Relaxed structures from a DFT study of interstitial H near the interface of HfSiO4 on Si(001)

They can include metastable forms and reference structures, such as a clean host or a free molecule. Learned potentials proposed many of the starting structures, and made any amorphous part.

A periodic cell (H9Hf38O176Si246, net moment 1 μB), relaxed in HSE06:
469
Lattice="10.8885 10.8885 0 -10.8885 10.8885 0 -1.2979 0.0441 32.6726" pbc="T T T"
O 1.195 3.937 0.099
O 3.601 6.821 0.099
O 1.195 14.826 0.099
O 3.602 17.71 0.1
O -1.636 12.317 0.164
O 9.253 12.318 0.166
Si 4.829 5.774 0.447
Si 4.829 16.662 0.448
Si 0.248 5.227 0.476
Si -5.259 10.249 0.461
Si 5.63 10.249 0.461
Si 0.248 16.116 0.476
Si -3.459 8.66 0.647
Si 7.429 8.66 0.646
Si -2.776 13.391 0.638
Si 8.113 13.392 0.638
Si 2.554 7.928 0.734
Si -0.534 11.236 0.711
Si 10.355 11.236 0.711
Si 2.554 18.817 0.734
Si 2.277 2.888 0.766
Si 2.277 13.777 0.766
Si -1.561 4.185 1.743
Si -1.561 15.073 1.741
Si -4.437 6.877 1.805
Si 6.452 6.877 1.803
Si -4.398 12.131 1.771
Si 6.491 12.132 1.771
Si 3.847 4.153 1.911
Si -7.04 9.528 1.866
Si 3.848 9.528 1.865
Si -1.701 9.577 1.9
Si 9.188 9.577 1.899
Si 3.847 15.041 1.912
Si 1.044 1.415 2.062
Si 1.109 6.73 2.07
Si 1.043 12.304 2.062
Si 1.108 17.619 2.07
Si -2.997 5.494 3.102
Si -2.998 16.382 3.099
Si -0.327 8.178 3.231
Si -8.414 10.886 3.242
Si 2.474 10.885 3.241
Si -5.69 13.575 3.157
Si 5.198 13.575 3.158
Si -0.328 19.067 3.232
Si -0.308 2.852 3.3
Si -5.76 8.153 3.292
Si 5.128 8.152 3.291
Si -3.031 10.922 3.291
Si 7.857 10.922 3.291
Si -0.309 13.741 3.3
Si 2.512 5.432 3.393
Si 2.511 16.32 3.393
Si -4.321 14.976 4.5
Si 6.567 14.975 4.501
Si -1.691 6.823 4.572
Si -4.384 9.537 4.626
Si 1.085 9.526 4.575
Si 6.504 9.536 4.625
Si -7.074 12.277 4.581
Si -1.662 12.32 4.61
Si 3.813 12.275 4.58
Si 9.227 12.319 4.609
Si -1.693 17.71 4.57
Si 1.085 20.415 4.575
Si 1.087 4.106 4.689
Si 3.827 6.829 4.705
Si 1.085 14.995 4.689
Si 3.825 17.718 4.705
Si -0.271 10.922 5.919
Si 10.618 10.923 5.92
Si -5.665 16.317 5.945
Si 5.222 16.316 5.945
Si 2.452 2.714 5.985
Si -0.305 5.494 5.965
Si -3.018 8.174 5.97
Si 2.427 8.2 5.991
Si 7.869 8.172 5.968
Si -5.737 10.918 5.965
Si 5.15 10.915 5.964
Si 2.45 13.6 5.983
Si -3.009 13.664 5.961
Si 7.88 13.662 5.961
Si -0.308 16.383 5.964
Si 2.426 19.09 5.991
Si -1.643 4.119 7.331
Si -4.351 6.8 7.34
Si 1.062 6.839 7.324
Si -7.095 9.565 7.34
Si -1.632 9.559 7.283
Si 3.793 9.562 7.342
Si 9.257 9.555 7.28
Si -9.808 12.247 7.332
Si 1.08 12.244 7.332
Si -4.367 12.287 7.304
Si 6.522 12.283 7.301
Si -7.058 14.985 7.301
Si -1.644 15.008 7.333
Si 3.827 14.983 7.299
Si -4.352 17.689 7.344
Si 1.057 17.729 7.321
Si 2.456 5.47 8.643
Si -2.999 10.914 8.643
Si 7.889 10.906 8.639
Si 2.447 16.356 8.636
Si -0.279 2.743 8.678
Si -2.994 5.457 8.716
Si -5.727 8.181 8.679
Si -0.29 8.204 8.665
Si 5.158 8.179 8.685
Si -8.451 10.91 8.713
Si 2.435 10.906 8.714
Si -5.71 13.642 8.674
Si -0.28 13.628 8.677
Si 5.175 13.635 8.668
Si -2.991 16.35 8.719
Si -0.288 19.096 8.668
Si -1.665 1.374 10.016
Si 1.112 4.114 10.01
Si -7.105 6.818 10.026
Si 3.789 6.819 10.046
Si -1.635 6.851 10.035
Si 1.066 9.526 10.049
Si 6.546 9.548 10.023
Si -4.342 9.551 10.02
Si -7.061 12.292 10.026
Si -1.667 12.273 10.028
Si 3.827 12.286 10.026
Si 1.109 14.996 10.008
Si -1.63 17.742 10.04
Si -4.372 4.089 10.058
Si -9.817 9.531 10.051
Si -4.369 14.988 10.067
Si -3.034 2.695 11.412
Si -5.742 5.47 11.393
Si -0.254 5.484 11.352
Si -8.448 8.172 11.411
Si -3.001 8.189 11.409
Si 2.423 8.166 11.421
Si -11.196 10.902 11.366
Si -5.697 10.927 11.369
Si -0.317 10.892 11.365
Si 5.187 10.919 11.374
Si -3.029 13.61 11.43
Si -8.389 13.675 11.376
Si 2.496 13.667 11.374
Si -5.723 16.367 11.42
Si -0.246 16.372 11.353
Si -2.994 19.083 11.413
Si -1.64 4.115 12.645
Si -9.778 12.274 12.619
Si 1.104 12.262 12.611
Si -4.392 6.831 12.748
Si -7.047 9.563 12.703
Si 3.829 9.556 12.705
Si -1.634 15.038 12.681
Si 1.065 6.801 12.799
Si -1.66 9.556 12.784
Si -4.396 12.247 12.829
Si 6.493 12.232 12.835
Si -7.051 15.015 12.816
Si 3.84 15.004 12.808
Si -4.366 17.736 12.783
Si 1.094 17.681 12.78
Si -1.648 20.449 12.779
Si -0.235 2.754 13.913
Si -0.233 13.635 13.904
Si -3.032 5.402 14.024
Si -8.427 10.945 13.987
Si 2.444 10.932 13.989
Si -5.718 8.243 14.125
Si -0.322 8.169 14.141
Si 5.159 8.246 14.132
Si -3.003 16.337 14.097
Si -0.282 19.06 14.098
Si 2.457 5.472 14.179
Si 7.851 10.848 14.202
Si -3.049 10.855 14.193
Si -5.721 13.643 14.224
Si 5.159 13.629 14.224
Si 2.48 16.359 14.18
Si -1.58 1.443 15.273
Si -9.727 9.564 15.349
Si -1.586 12.329 15.261
Si 1.053 4.036 15.396
Si -1.8 6.824 15.412
Si 1.147 9.559 15.368
Si 1.071 14.904 15.371
Si -7.03 6.872 15.527
Si 3.834 6.872 15.521
Si -7.205 12.285 15.491
Si 3.672 12.272 15.488
Si -4.278 4.072 15.55
Si -4.273 14.97 15.567
Si -1.665 17.88 15.634
Si -4.371 9.485 15.672
Si 6.507 9.482 15.674
Si -0.499 5.301 16.563
Si -11.012 11.073 16.558
Si -0.138 11.076 16.56
Si -0.443 16.147 16.591
Si -5.261 5.872 16.686
Si -5.337 16.719 16.706
H -1.211 18.897 16.742
Si -2.53 2.964 16.78
Si -8.159 8.531 16.795
Si 2.726 8.533 16.806
Si -5.999 10.788 16.815
Si 4.887 10.789 16.814
Si -2.529 13.841 16.779
Si -3.561 7.539 16.874
Si -8.878 13.33 16.862
Si 2.006 13.321 16.861
Si -3.683 18.405 16.912
O -1.522 4.196 17.217
O -1.511 15.062 17.202
O -9.976 12.145 17.304
O 0.895 12.148 17.307
O -7.06 9.647 17.506
O 3.832 9.646 17.505
H -0.905 10.334 17.589
H -0.886 21.232 17.596
O 0.306 6.177 17.662
O 0.438 16.876 17.739
O -2.693 2.06 18.095
H -5.645 5.506 18.071
O -5.541 11.693 18.108
O 5.341 11.697 18.107
O -2.686 12.934 18.092
H -5.751 16.327 18.074
O -8.835 8.197 18.245
O 2.066 8.209 18.265
O 2.345 13.847 18.35
O -8.543 13.858 18.351
O -3.254 7.534 18.485
O -3.34 18.412 18.511
Hf 0.58 7.165 19.295
Hf 0.58 18.031 19.273
O -7.739 11.542 19.619
O 3.143 11.538 19.62
Si -6.108 11.891 19.604
Si 4.773 11.893 19.603
O -0.977 8.562 19.764
O -11.231 11.342 19.819
O -0.327 11.34 19.825
O -0.979 19.439 19.757
Hf -7.705 9.426 19.879
Hf 3.189 9.423 19.888
Hf -2.068 1.729 19.951
O -1.08 5.889 20.007
Hf -2.062 12.614 19.952
Hf -9.37 13.001 19.986
Hf 1.512 12.999 19.985
O -1.104 16.776 19.993
O -6.751 7.741 20.064
O 4.143 7.739 20.07
O -0.13 14.151 20.148
O -0.12 3.264 20.153
O -5.805 13.343 20.218
O 5.072 13.346 20.215
O 4.314 15.949 20.248
O 1.946 6.257 20.306
O -9.625 9.244 20.3
O 1.264 9.22 20.322
O -3.393 11.285 20.304
O 7.485 11.291 20.304
O -6.552 15.946 20.257
O 1.93 17.179 20.345
O -2.565 3.647 20.447
Hf -2.651 7.296 20.356
O -2.573 14.527 20.444
Hf -2.66 18.186 20.36
Si -0.234 9.845 20.495
O -5.696 10.546 20.475
O 5.187 10.547 20.474
Si -0.241 20.731 20.48
Si -1.177 4.394 20.721
Si 3.51 6.381 20.725
Si -1.188 15.283 20.712
Si 3.505 17.279 20.73
Si -6.643 14.516 21.005
Si 4.235 14.52 21.001
O -8.182 14.071 21.085
O 2.696 14.072 21.087
O -3.303 8.99 21.265
O 7.585 8.996 21.269
Si -4.275 10.368 21.441
Si 6.61 10.37 21.441
O -3.841 6.236 21.658
O -3.842 17.125 21.665
O -9.511 11.845 21.879
O 1.378 11.843 21.883
O -7.728 9.768 22.046
O -0.623 20.793 22.043
O -1.57 1.657 22.102
O 3.159 9.768 22.051
O -0.624 9.907 22.055
O -1.565 12.546 22.104
O -0.933 4.739 22.293
O -7.257 6.6 22.305
O 3.611 6.599 22.301
O -1.602 7.365 22.341
O -0.94 15.633 22.282
O -1.607 18.257 22.344
O -5.985 14.768 22.498
O 4.899 14.773 22.491
O 5.729 9.249 22.607
O -5.155 9.252 22.608
Si -8.237 11.187 22.707
Si 2.654 11.189 22.711
O -3.976 11.458 22.655
O 6.907 11.457 22.657
O -7.078 12.247 22.931
O 3.813 12.249 22.929
Si -2.873 12.558 23.122
Si 8.011 12.558 23.121
Si -1.234 6.042 23.216
Hf -3.545 8.008 23.19
Si -1.235 16.932 23.212
Hf -3.55 18.898 23.192
Hf -4.337 5.044 23.323
Hf -6.758 8.205 23.333
Hf 4.126 8.2 23.334
Hf -11.086 11.277 23.299
Hf -0.193 11.282 23.307
Hf -4.333 15.929 23.33
O -3.557 3.11 23.365
O -3.55 13.999 23.367
O -5.152 6.971 23.894
O 5.731 6.968 23.893
O -2.642 5.904 24.048
O -8.804 7.991 24.029
O 2.081 7.992 24.034
O -9.059 10.896 24.086
O 1.834 10.9 24.092
O -2.64 16.792 24.052
O 0.037 6.193 24.175
Hf -6.332 13.577 24.201
Hf 4.56 13.58 24.197
O 0.041 17.078 24.165
O -1.986 11.885 24.349
O 8.9 11.884 24.346
O -3.038 9.132 24.662
O 7.844 9.133 24.666
Si 1.33 6.822 24.887
Si 1.332 17.709 24.88
O -0.248 20.916 24.945
O -0.245 10.031 24.952
O -5.229 12.207 25.023
O 5.66 12.21 25.022
O -5.269 4.387 25.162
O 2.422 5.668 25.227
O -6.933 9.218 25.18
O 3.956 9.216 25.179
O -5.269 15.273 25.165
O 2.423 16.556 25.224
O -7.887 14.015 25.333
O 3.005 14.015 25.33
Hf -9.163 9.438 25.717
Hf 1.728 9.439 25.722
Hf -2.036 10.321 25.799
Hf 8.852 10.322 25.798
Si 2.519 4.393 26.218
O 0.945 7.687 26.197
Si 2.52 15.281 26.215
O 0.943 18.574 26.189
Si -4.988 11.992 26.582
Si 5.901 11.994 26.58
Si -6.382 9.282 26.706
Si 4.509 9.282 26.705
O 1.068 4.27 26.948
O -3.456 11.563 26.919
O 7.433 11.565 26.919
O 1.07 15.158 26.946
O -1.072 1.177 26.964
O -1.072 12.065 26.966
O -5.261 8.176 27.078
O 5.629 8.176 27.078
O -5.844 10.744 27.085
O 5.045 10.745 27.082
Hf -5.181 4.43 27.21
O -9.7 10.647 27.198
O 1.188 10.645 27.206
Hf -5.182 15.316 27.213
O -5.258 13.39 27.306
O 5.631 13.392 27.305
O -1.916 9.183 27.416
O -7.302 15.501 27.45
O 3.587 15.502 27.448
O -1.915 20.072 27.415
O -7.747 9.118 27.537
O 3.144 9.12 27.537
O -3.266 4.722 27.74
O -3.266 15.61 27.741
Si -10.692 11.666 27.826
Si 0.196 11.665 27.828
O -9.771 12.901 28.411
O 1.117 12.901 28.411
O -5.711 6.146 28.647
Si -5.106 7.656 28.629
Si 5.783 7.656 28.63
O -5.711 17.035 28.648
Hf -2.491 11.984 28.68
Hf 8.399 11.984 28.679
Hf 0.59 4.093 28.789
Hf 0.59 14.982 28.788
O -1.329 3.208 28.886
Si -2.424 8.895 28.912
O -1.328 14.097 28.886
Si -2.424 19.784 28.911
Si -2.249 4.597 28.988
O -3.522 7.693 28.999
Si -2.249 15.485 28.989
O -3.522 18.582 28.999
O -0.929 5.604 29.072
O -7.367 11.731 29.083
O 3.522 11.732 29.082
O -0.929 16.492 29.072
O -11.485 11.187 29.189
O -0.598 11.189 29.192
O -3.05 10.27 29.477
O 7.839 10.27 29.476
O -6.001 8.561 29.599
O 4.888 8.562 29.599
Si -8.595 12.581 29.59
Si 2.295 12.582 29.59
O -5.638 14.704 29.558
O 5.25 14.703 29.559
Hf 3.674 5.041 29.712
O 1.608 5.712 29.654
Hf -7.55 9.78 29.689
Hf 3.338 9.781 29.689
Hf 3.675 15.929 29.712
O 1.608 16.6 29.653
O -1.099 8.504 29.832
O -3.718 12.968 29.786
O 7.171 12.967 29.785
O -1.099 19.392 29.831
O -9.287 8.785 29.937
O 1.602 8.785 29.938
O -8.492 14.194 29.895
O 2.397 14.195 29.895
O -3.168 4.551 30.331
O -3.168 15.439 30.331
Si -4.339 3.4 30.435
Hf 0.164 7.012 30.412
Si -4.339 14.289 30.435
Hf 0.164 17.9 30.411
O -9.326 11.558 30.621
O 1.563 11.558 30.62
Hf -10.709 10.099 30.752
Hf 0.18 10.099 30.752
O 3.966 5.385 31.601
O -7.044 10.261 31.587
O 3.845 10.262 31.586
O 3.965 16.274 31.601
O -0.946 6.095 31.744
O -0.946 16.983 31.743
H -4.33 8.303 31.952
H 6.559 8.304 31.951
O -4.763 14.076 31.97
O 6.126 14.077 31.97
O 0.409 8.419 32.067
O -11.928 10.784 32.075
O -1.038 10.783 32.076
O 0.409 19.308 32.067
H -9.217 13.121 32.338
H 1.671 13.121 32.339

A periodic cell (H9Hf38O176Si246, charge -1), relaxed in HSE06:
469
Lattice="10.8885 10.8885 0 -10.8885 10.8885 0 -1.2979 0.0441 32.6726" pbc="T T T"
O 1.193 3.934 0.103
O 3.59 6.832 0.093
O 1.194 14.827 0.103
O 3.602 17.708 0.097
O -1.642 12.322 0.175
O 9.255 12.309 0.166
Si 4.819 5.783 0.439
Si -5.262 10.254 0.45
Si 4.831 16.663 0.447
Si 0.25 5.227 0.479
Si 5.642 10.262 0.528
Si 0.249 16.12 0.474
Si -3.462 8.663 0.641
Si -2.782 13.397 0.643
Si 8.118 13.388 0.634
Si 2.544 7.933 0.746
Si 7.433 8.666 0.674
Si -0.538 11.24 0.711
Si 10.36 11.23 0.709
Si 2.554 18.819 0.726
Si 2.278 2.887 0.765
Si 2.276 13.778 0.77
Si -1.561 4.184 1.74
Si -1.563 15.078 1.741
Si -4.437 6.879 1.802
Si 6.443 6.876 1.807
Si -4.402 12.132 1.77
Si 6.505 12.145 1.798
Si 3.845 4.158 1.907
Si -7.04 9.529 1.858
Si 3.843 9.524 1.891
Si -1.703 9.577 1.897
Si 9.196 9.58 1.913
Si 3.848 15.044 1.913
Si 1.044 1.414 2.061
Si 1.108 6.725 2.08
Si 1.041 12.304 2.065
Si 1.11 17.622 2.068
Si -3 5.493 3.096
Si -3.004 16.382 3.099
Si -0.331 8.177 3.231
Si -8.415 10.883 3.238
Si -5.695 13.578 3.154
Si 5.198 13.583 3.166
Si -0.323 19.066 3.237
Si -0.309 2.85 3.299
Si 5.125 8.145 3.305
Si -5.762 8.155 3.288
Si -3.034 10.923 3.289
Si 2.467 10.886 3.251
Si 7.868 10.926 3.307
Si -0.312 13.743 3.299
Si 2.511 5.427 3.399
Si 2.51 16.322 3.391
Si -4.325 14.975 4.499
Si 6.567 14.982 4.504
Si -1.697 6.821 4.568
Si -4.388 9.537 4.623
Si 1.077 9.525 4.577
Si 6.504 9.536 4.628
Si -7.079 12.277 4.576
Si -1.666 12.32 4.608
Si 3.812 12.278 4.582
Si 9.232 12.323 4.62
Si -1.697 17.711 4.568
Si 1.087 20.417 4.577
Si 1.083 4.103 4.691
Si 3.822 6.824 4.715
Si 1.083 14.997 4.687
Si 3.825 17.72 4.703
Si -0.276 10.921 5.919
Si 10.621 10.923 5.925
Si -5.667 16.312 5.95
Si 5.222 16.321 5.945
Si 2.447 2.709 5.985
Si -0.312 5.493 5.962
Si -3.023 8.171 5.966
Si 2.42 8.2 5.993
Si 7.869 8.172 5.97
Si -5.743 10.918 5.96
Si 5.148 10.917 5.964
Si 2.449 13.603 5.981
Si -3.015 13.663 5.959
Si 7.879 13.667 5.964
Si -0.312 16.384 5.961
Si 2.425 19.091 5.992
Si -1.647 4.122 7.335
Si -4.355 6.802 7.343
Si 1.05 6.839 7.322
Si -7.099 9.567 7.34
Si -1.637 9.553 7.278
Si 3.788 9.565 7.338
Si 9.256 9.555 7.281
Si -9.808 12.246 7.338
Si 1.081 12.243 7.326
Si -4.375 12.286 7.299
Si 6.519 12.286 7.301
Si -7.064 14.98 7.301
Si -1.65 15.01 7.327
Si 3.826 14.985 7.295
Si -4.355 17.688 7.343
Si 1.052 17.731 7.318
Si 2.442 5.466 8.633
Si -3.008 10.907 8.629
Si 7.886 10.908 8.635
Si 2.444 16.358 8.628
Si -0.283 2.742 8.68
Si -2.996 5.462 8.719
Si -5.734 8.182 8.679
Si -0.295 8.206 8.669
Si 5.152 8.18 8.678
Si -8.455 10.908 8.72
Si 2.434 10.907 8.714
Si -5.719 13.636 8.673
Si -0.282 13.627 8.661
Si 5.172 13.639 8.667
Si -2.996 16.35 8.718
Si -0.29 19.097 8.67
Si -1.671 1.374 10.017
Si 1.106 4.113 10.011
Si -7.117 6.821 10.024
Si 3.772 6.819 10.024
Si -1.637 6.853 10.043
Si 6.54 9.549 10.014
Si -4.348 9.552 10.015
Si -7.069 12.29 10.035
Si -1.667 12.262 9.998
Si 3.827 12.288 10.027
Si 1.105 14.994 9.992
Si -1.635 17.743 10.039
Si -4.377 4.094 10.058
Si -9.823 9.531 10.057
Si 1.066 9.528 10.051
Si -4.377 14.982 10.059
Si -0.25 16.363 11.34
Si -3.037 2.702 11.409
Si -5.75 5.478 11.388
Si -0.252 5.484 11.359
Si -8.462 8.165 11.419
Si -3.008 8.198 11.408
Si 2.425 8.164 11.418
Si -11.205 10.901 11.371
Si -5.704 10.92 11.371
Si -0.322 10.9 11.356
Si 5.192 10.924 11.373
Si -3.024 13.587 11.395
Si -8.404 13.672 11.384
Si 2.487 13.672 11.365
Si -5.751 16.365 11.391
Si -3.006 19.086 11.408
Si -1.644 4.119 12.649
Si -9.798 12.277 12.634
Si 1.095 12.272 12.605
Si -1.637 15.005 12.641
Si -4.405 6.845 12.742
Si -7.057 9.557 12.707
Si 3.837 9.553 12.697
Si -4.396 17.724 12.742
Si 1.074 6.797 12.806
Si -1.659 9.565 12.778
Si -4.379 12.237 12.807
Si 6.499 12.24 12.835
Si -7.058 15.016 12.809
Si 3.823 15.016 12.796
Si 1.073 17.669 12.785
Si -1.664 20.455 12.784
Si -0.253 2.761 13.937
Si -0.232 13.647 13.914
Si -3.039 5.422 14.008
Si -8.444 10.934 13.986
Si 2.437 10.929 13.964
Si -3.033 16.295 14.014
Si -5.726 8.244 14.138
Si -0.32 8.177 14.129
Si 5.176 8.247 14.126
Si -0.332 19.029 14.099
Si 2.463 5.469 14.198
Si -3.046 10.853 14.196
Si 7.867 10.877 14.221
Si -5.697 13.641 14.183
Si 5.146 13.642 14.197
Si 2.473 16.363 14.187
Si -1.585 1.474 15.343
Si -9.771 9.522 15.311
Si -1.584 12.334 15.264
Si 1.049 4.03 15.415
Si -1.799 6.837 15.398
Si 1.157 9.555 15.356
Si -7.155 12.286 15.433
Si 3.662 12.277 15.446
Si 1.059 14.929 15.399
Si -1.809 17.716 15.402
Si -4.303 4.098 15.512
Si -7.051 6.883 15.544
Si 3.862 6.876 15.523
Si -4.271 14.966 15.54
Si -4.358 9.473 15.682
Si 6.529 9.493 15.671
Si -10.978 11.055 16.544
Si -0.132 11.069 16.546
Si -0.512 5.318 16.562
Si -0.5 16.202 16.552
Si -5.271 5.88 16.683
Si -5.257 16.763 16.681
Si -2.598 3.023 16.799
Si 2.748 8.54 16.797
Si -8.199 8.553 16.791
Si -5.995 10.783 16.791
Si 4.886 10.807 16.772
Si -8.808 13.297 16.806
Si 2.012 13.312 16.849
Si -2.524 13.858 16.776
Si -3.547 7.524 16.899
Si -3.558 18.434 16.891
O -9.712 11.946 17.106
O -1.601 4.275 17.192
O -1.516 15.09 17.208
O 0.902 12.14 17.291
O -7.073 9.653 17.447
O 3.847 9.664 17.471
H -0.896 10.325 17.576
O 0.293 17.1 17.639
O 0.255 6.199 17.682
H -0.813 21.273 17.651
O 5.308 11.768 18.033
O -2.892 2.22 18.143
H -5.645 5.481 18.061
O -5.542 11.674 18.091
O -2.682 12.956 18.092
H -5.645 16.38 18.059
O 2.088 8.213 18.249
O -8.891 8.294 18.254
O -8.527 13.827 18.298
O 2.377 13.807 18.343
O -3.226 7.491 18.51
O -3.252 18.425 18.5
H -0.268 2.258 18.554
Hf 0.602 7.179 19.305
Hf 0.552 18.06 19.3
O -7.737 11.512 19.606
Si -6.112 11.873 19.589
Si 4.809 11.938 19.555
O 3.213 11.509 19.666
Hf -1.739 1.927 19.762
O -0.991 8.583 19.757
O -0.318 11.356 19.808
O -1.009 19.469 19.796
Hf -7.754 9.428 19.893
Hf 3.199 9.397 19.921
O -10.961 11.287 19.879
Hf -2.062 12.618 19.949
Hf -9.431 12.993 19.912
O 4.188 7.726 20.039
O -6.767 7.753 20
O 8.027 11.17 19.994
Hf 1.526 13.002 19.992
O -1.104 16.787 19.997
O -0.102 14.167 20.15
O -0.974 5.969 20.177
O 2.004 6.253 20.237
O -5.755 13.314 20.196
O 5.098 13.389 20.177
O -6.492 15.918 20.23
O 4.361 15.973 20.241
O 1.951 17.096 20.21
O 1.255 9.213 20.284
O -3.369 11.272 20.307
O -2.405 3.733 20.417
Hf -2.62 7.305 20.393
O -9.634 9.046 20.438
O 5.464 10.67 20.378
Hf -2.672 18.201 20.398
O 0.076 3.414 20.535
Si -0.234 9.858 20.47
O -5.683 10.535 20.464
O -2.552 14.532 20.46
Si -0.198 20.702 20.546
Si 3.563 6.354 20.68
Si -1.168 15.294 20.72
Si 3.496 17.287 20.667
Si -1.078 4.477 20.907
Si 6.995 10.577 21.046
O -8.132 14.016 21.028
Si -6.619 14.481 20.977
Si 4.256 14.542 20.979
O 2.72 14.087 21.068
O -3.314 8.981 21.283
O 7.423 9.008 21.283
Si -4.28 10.362 21.434
O -3.809 6.232 21.685
O -3.885 17.152 21.694
O -9.486 11.865 21.923
O 1.386 11.853 21.863
O -7.734 9.775 22.042
O 3.165 9.773 21.973
O -0.611 9.914 22.032
O -1.455 1.715 22.055
O -1.55 12.539 22.099
O -0.639 20.798 22.091
O -7.337 6.644 22.241
O 3.604 6.536 22.262
O -0.918 15.66 22.283
O -1.654 18.27 22.327
O 7.028 11.534 22.362
O -1.036 4.805 22.491
O -1.632 7.43 22.477
O -5.96 14.734 22.484
O 4.895 14.78 22.485
O -5.183 9.26 22.606
Si -8.218 11.197 22.719
Si 2.668 11.163 22.669
O -3.96 11.435 22.657
O 5.534 9.068 22.947
O -7.026 12.216 22.933
O 3.801 12.244 22.927
Si 8.09 12.609 23.004
Si -2.859 12.535 23.118
Hf -3.601 8.027 23.226
Si -1.258 16.963 23.207
Hf -3.719 18.901 23.228
O -3.499 3.147 23.28
Hf -4.331 5.042 23.316
Hf -6.8 8.21 23.316
Hf -11.053 11.32 23.284
Hf -0.184 11.279 23.286
Hf -4.313 15.884 23.334
Si -1.313 6.118 23.381
O -3.538 13.961 23.381
Hf 4.072 7.973 23.517
O -5.224 6.964 23.86
O 5.689 6.778 24.02
O -8.821 8.004 24.044
O 1.933 7.962 24.029
O 1.832 10.864 24.044
O -9.021 10.899 24.11
O -2.637 16.75 24.055
O -2.746 5.995 24.168
Hf -6.318 13.559 24.193
Hf 4.53 13.591 24.171
O 0.016 17.124 24.165
O -1.966 11.873 24.343
O 8.865 11.868 24.269
O -0.084 6.198 24.4
O 7.86 9.078 24.678
O -3.114 9.162 24.708
O -0.264 10.009 24.931
O 5.735 12.271 24.936
Si 1.307 17.728 24.892
Si 1.272 6.818 24.979
O -5.236 12.185 25.048
O -0.232 20.961 24.959
O -5.273 4.385 25.145
O 2.422 5.693 25.238
O -6.934 9.216 25.183
O -5.242 15.196 25.189
O 2.389 16.559 25.23
O 3.798 9.091 25.322
O -7.887 14.029 25.309
O 2.991 14.021 25.333
Hf 1.663 9.445 25.686
Hf -9.171 9.459 25.722
Hf -2.051 10.329 25.799
Hf 8.844 10.318 25.754
Si 2.53 4.395 26.209
Si 2.512 15.287 26.219
O 0.933 18.592 26.205
O 0.985 7.694 26.305
Si 5.905 12.013 26.5
Si -4.984 11.977 26.602
Si -6.378 9.265 26.703
Si 4.451 9.312 26.793
O 1.079 4.281 26.941
O 4.942 10.827 26.945
O 7.402 11.519 26.892
O -3.437 11.58 26.93
O -1.092 1.182 26.953
O -1.051 12.073 26.97
O 1.073 15.148 26.969
O -5.277 8.137 27.075
O -5.802 10.705 27.113
Hf -5.178 4.437 27.186
O 5.637 8.276 27.161
O -9.708 10.646 27.229
O 1.222 10.673 27.168
Hf -5.169 15.286 27.217
O -5.267 13.363 27.345
O 5.658 13.4 27.259
O -1.905 9.187 27.416
O -7.29 15.496 27.442
O 3.593 15.512 27.441
O -1.911 20.093 27.402
O -7.743 9.125 27.543
O -3.269 4.741 27.733
O 3.183 9.145 27.747
Si -10.714 11.673 27.82
Si 0.221 11.667 27.824
O -3.252 15.578 27.754
O -9.788 12.91 28.401
O 1.147 12.888 28.43
Si -5.106 7.651 28.635
O -5.715 17.05 28.639
O -5.703 6.139 28.674
Si 5.789 7.671 28.681
Hf -2.467 11.992 28.687
Hf 8.371 11.958 28.65
Hf 0.586 4.102 28.779
Hf 0.607 14.966 28.811
O -1.33 3.221 28.864
Si -2.415 8.899 28.911
O -1.312 14.082 28.915
Si -2.418 19.776 28.89
Si -2.25 4.604 28.978
O -3.521 7.704 28.999
Si -2.236 15.472 29.002
O -3.501 18.561 29.001
O -0.93 5.613 29.076
O -7.374 11.738 29.066
O -0.917 16.479 29.08
O -11.509 11.202 29.187
O -0.571 11.17 29.18
O 3.559 11.711 29.152
O -3.029 10.277 29.483
O 7.825 10.252 29.466
O -5.999 8.567 29.599
Si -8.603 12.586 29.571
Si 2.319 12.564 29.619
O -5.63 14.715 29.566
O 5.25 14.682 29.551
Hf 3.678 5.051 29.699
O 1.61 5.715 29.653
O 4.931 8.532 29.726
Hf -7.552 9.785 29.669
Hf 3.689 15.919 29.715
O 1.62 16.592 29.664
O -1.092 8.501 29.833
Hf 3.361 9.753 29.773
O -3.706 12.969 29.792
O 7.176 12.955 29.778
O -1.088 19.392 29.812
O -9.285 8.785 29.934
O -8.493 14.198 29.879
O 2.413 14.183 29.915
O 1.605 8.761 30.012
O -3.17 4.543 30.321
O -3.155 15.436 30.346
Si -4.335 3.387 30.425
Hf 0.173 7.016 30.422
Si -4.333 14.289 30.439
Hf 0.172 17.9 30.403
O 1.565 11.548 30.643
O -9.334 11.561 30.602
Hf -10.714 10.1 30.733
Hf 0.177 10.095 30.764
O 3.957 5.392 31.595
O -7.045 10.273 31.576
O 3.976 16.27 31.606
O -0.946 6.093 31.749
O 3.858 10.289 31.662
O -0.939 16.987 31.742
H -4.33 8.303 31.949
H 6.552 8.328 31.972
O -4.766 14.078 31.973
O 6.133 14.065 31.963
O 0.368 8.429 32.104
O -11.922 10.773 32.076
O -1.05 10.803 32.068
O 0.411 19.309 32.058
H -9.217 13.119 32.337
H 1.668 13.121 32.343
